Computed values

Crystal; Symmetry; Functional; Mean electron effective mass [electron masses]
BaTeO4; I4_1/a; TPSS; 0.52